Computed values

At the rev-vdW-DF2 level, RuO(C2H4)F3 adsorbed on Ru(0001) shows a sum of net atomic Bader charges over the adsorbate of -1.79 e, a Δφ on adsorption at 1.02 nm² per adsorbate of 0.60 eV and a top harmonic vibrational frequency of the adsorbed species of 2997 cm-1. At the rev-vdW-DF2 level, solid Pd(C8H8NO)2 (C8H8NO has SMILES CC([O-])=Cc1ccccn1) (molecular crystal, space group P21/c, Z = 2 in the primitive cell) shows a dens. of 1.820 g/cm^3, a unique-axis cell parameter of 5.846 angstrom and a lowest zone-centre optical phonon wavenumber of 31 cm-1. At the PBE0-D3(BJ)/SMD//B3LYP-D4 level, the aqueous reaction SiF₃-N(SiH₃)₂ + HF + HCl (Si–N cleavage, silicon nitride cluster model) (3 more waters included explicitly, 1 mol dm⁻³ etchant with its components already associated, proceeds associatively) (remark: this method missed its lab check; ωB97M-V's Si-N barriers are far below those from measured etch rates) shows an activation free energy at 25 °C (largest rise from the reactants or any earlier minimum) of 49.0 kJ/mol and a log10 of the reaction rate per bond in 1/s from the Eyring equation at 25 °C with the preassociated etchant complex at 1 M of 4.2. At the B3LYP-D4/C-PCM with no outer waters level, aqueous-phase [TiOCl₂(OH)(H₂O)₂]− (distorted octahedral coordination, spin singlet) shows a bond distance R(Ti–Cl) of 2.441 angstrom, a titanium–oxo bond distance of 1.652 angstrom, a d(Ti–OH) of 1.879 angstrom, a d_min(Ti–OH2) of 2.258 angstrom and a largest Ti–Ow bond distance of 2.549 angstrom. At the r2SCAN+rVV10 level, the etch step (*O)2SiCl2 + Cl2(g) → (*O)SiCl3 + *OCl (Cl2 breaking the Si-O back bond) on α-quartz SiO₂(0001) slab at a geminal hydroxyl coverage of 9.7 OH/nm² (in-plane cell area of 1.44 nm²) (remark: charges from the smooth valence density) shows a net Bader charge on the atoms originating from the gas, with the products adsorbed of -0.46 e. According to r2SCAN on HSE06 geometries, interstitial H next to interstitial H in hexagonal La2O3 (P-3m1) (charge -1, spin 1/2, about C2 symmetry, nucleus: O with 4 La at 2.35 to 2.47 Å and 1 H at 2.46 Å, 2.46 Å from the atom with the most spin, mean of 2 alike) (remark: this charge is never the stable one; in a test radical the isotropic part was over 25% off the all-electron value) has an isotropic ¹⁷O HFCC of -14.9 MHz and an A_dip(¹⁷O) (A∥ = A_iso + 2A_dip) of -10.4 MHz. According to HSE06, Ba on Ga's site in beta-Ga2O3 (C2/m) (on the 4i site with 4 O neighbours at a mean 1.85 Å) (remark: this charge state isn't settled) has a dNN(Ba–O) at q = +3 of 2.46 angstrom and a magnitude of the Ba displacement from its lattice site for defect charge +3 of 1.19 angstrom. At the LAK on r2SCAN geometries level, an O atom (bonded to 1 In, 2 Ga and 1 Zn; to 1 In, 1 Ga and 1 Zn without the defect; 2.67 Å from the defect) at an O vacancy holding one H (charge +1; as H on metal; the missing O was bonded to 1 In and 2 Zn; nearest metals Zn at 1.8 Å, In at 2.2 Å, Zn at 2.3 Å, In at 2.8 Å and Ga at 3.1 Å) in a-InGaZnO₄ obtained at a quenching rate of 270 K ps⁻¹ (remark: such values missed their lab check; a learned potential made the glass; includes a lasting rearrangement of the glass) shows a ¹⁷O quadrupole coupling constant (C_Q) of -3.59 MHz. At the r2SCAN level, F_O in an amorphous-Al₂O₃ stack between W(110) electrodes carrying 6.2×10¹⁴ additional O per cm² (N = 8.8×10¹³ cm⁻², 1.8 Å from the electrode's outermost plane at interface 1, site with 1 Al and 3 W bonds) (remark: one site in one model; the defect moves or rebonds away from this site; not checked against measurements) shows a formation energy with the electron reservoir at the electrode Fermi level and F₂ and O₂ molecules as the atomic reservoirs of 0.37 eV. At the r2SCAN+rVV10 level, Zn/Mo co-doped zinc-blende GaN (6.25% Zn and 2.08% Mo, as fractions of cation sites) (fully relaxed, single Ga₄₄Zn₃MoN₄₈ SQS) shows an average effective coordination number of Ga of 4.0, an average bond length of Ga of 1.943 angstrom, an average effective coordination number of Zn of 3.8, an average bond length of Zn of 2.010 angstrom, an average effective coordination number of Mo of 4.0 and an average bond length of Mo of 1.867 angstrom. At the r2SCAN + Landauer transport level, an interstitial oxygen impurity at the asymmetric Σ75 (3 4̄ 0)/(2 1̄1 10) grain boundary with 52.2° misorientation in RuAl (CsCl structure) (site ranked 1 of 127 by stability with a machine-learned interatomic potential (1 = most stable), 0.75 solute atoms/nm²) (remark: this method missed its lab check on pure metals' clean boundaries) shows an added area-specific resistance vs. the undoped boundary of 0.083 fΩ m², a Sharvin-corrected specific resistance of 1.42 fΩ m², an average probability that an electron coming from the (3 4̄ 0) grain is reflected of 65.9 %, an average probability that an electron coming from the (2 1̄1 10) grain is reflected of 66.0 % and a conductance per area from the Landauer formula of 0.4634 ×10¹⁵ S/m². According to r2SCAN with HSE06 band edges, interstitial molybdenum (Moᵢ) in t-HfO₂ (chemical potentials referenced to the elemental phases) (remark: a lower state may be missing; not checked against measurements) has a defect formation energy at mid-gap of 3.56 eV and a thermodynamically stable charge state at EF = E_VBM + Eg/2 of 2 e.